First-principles data

| Formula | Case | Method | Remark | Initial-state In 1s binding-energy shift (relative to its element's mean in the defect-free film) [eV] | Initial-state In 1s binding-energy shift (relative to the same atom without the defect) [eV] |
|---|---|---|---|---|---|
| amorphous InGaZnO4 with a low mass density of 5.24 g cm⁻³ | In atom (bonded to 5 O and 1 H; to 6 O without the defect; 2.14 Å from the defect) at an O vacancy holding two H (charge 0; as two H on metals; the missing O was bonded to 2 In and 2 Zn; nearest metals In at 1.9 Å, In at 2.2 Å, Zn at 2.3 Å, Zn at 2.3 Å and Ga at 3.4 Å) | r2SCAN meta-GGA | not checked against measurements; a learned potential made the glass; with the core hole its sign may differ | -0.12 | 0.46 |